{"compound": "elementary step H₂O(ads) + O(ads) → 2 OH(ads) on Mo(110) precovered with 8.0 O atoms/nm²", "system": "in-plane cell area 1.12 nm²", "method": "rev-vdW-DF2", "remark": "this method missed its lab check on clean surfaces' barriers; the layer rearranges into a higher form than its reference, and a lower one may exist", "activation energy relative to the separately adsorbed reactants [eV]": 0.49, "reverse reaction barrier with respect to separately adsorbed products [eV]": 0.73, "ΔE_a,app (covered − clean), with gas-phase reference states [eV]": 0.63}
{"compound": "reaction Rh(MeCp)* + O* → Rh* + cyclo[C(CH3)(O)CHCHCHCH]* on Rh(100)", "method": "optB88-vdW//rev-vdW-DF2", "remark": "the same calculation in rev-vdW-DF2 missed its lab check; a ligand is bound by another atom than usual; an adsorbate's ring lies on the surface, and has nearly left its metal; the saddle is only one stage's, and another may be higher; DFT didn't follow the whole path", "activation energy relative to the separately adsorbed reactants [eV]": 1.71}
{"compound": "the reaction NH3* + O* → NH2* + OH* on Al/Ru-terminated RuAl(110)", "method": "r²SCAN+rVV10//rev-vdW-DF2", "remark": "the same calculation in rev-vdW-DF2 missed its lab check; the barrier may be too low, as DFT didn't follow the whole path; the slab's lower magnetic state isn't used", "activation energy relative to the separately adsorbed reactants [eV]": 1.22}
{"compound": "reaction Ni(tmeda)(CH3)Cl* + H* → Ni(tmeda)Cl* + CH4* on Al-terminated NiAl(100)", "system": "tmeda: tetramethylethylenediamine", "method": "rev-vdW-DF2", "remark": "this method missed its lab check; a bond is so stretched that an adsorbate may be little more than its pieces", "activation energy relative to the separately adsorbed reactants [eV]": 1.10}
{"compound": "ZrBr₄* + AlH₃* → AlH₃Br* + ZrBr₃* on the Al-terminated (110) surface of D0₂₃ ZrAl₃", "method": "optB88-vdW//rev-vdW-DF2", "remark": "the same calculation in rev-vdW-DF2 missed its lab check; the barrier may be too low, as DFT didn't follow the whole path; a much lower path may exist", "activation energy relative to the separately adsorbed reactants [eV]": 1.50}
{"compound": "the reaction Ir(EtCp)(cod)* + O* → Ir(cyclo[CCH2CH2CHCHCH2CH2CH])(EtCp)* + OH* on Ir(211) precovered with 7.7 O per nm²", "system": "1.82 nm² cell, cod: 1,5-cyclooctadiene", "method": "optB88-vdW//rev-vdW-DF2", "remark": "the same calculation in rev-vdW-DF2 missed its lab check on clean surfaces' barriers", "activation energy relative to the separately adsorbed reactants [eV]": 1.56}
{"compound": "reaction Ru(CH2CHCH2)2(cod)* + O* → Ru(CH2CHCH2)(cod)* + CH2CHCH2O* on Ru(0001) precovered with 7.5 O per nm²", "system": "1.59 nm² cell, cod: 1,5-cyclooctadiene", "method": "rev-vdW-DF2", "remark": "this method missed its lab check on clean surfaces' barriers; the barrier may be too high, as the path starts above the reactants' lowest state; only an estimate, as no saddle converged", "activation energy relative to the separately adsorbed reactants [eV]": 1.69}
{"compound": "the reaction TiCl4* + H* → TiCl3* + HCl* on Si/Ti-terminated Ti5Si3(0001)", "method": "optB88-vdW//rev-vdW-DF2", "remark": "the same calculation in rev-vdW-DF2 missed its lab check; the program warned about an electronic state; a much lower path may exist; the path's real top is probably higher; only an estimate, as no saddle converged", "activation energy relative to the separately adsorbed reactants [eV]": 2.58}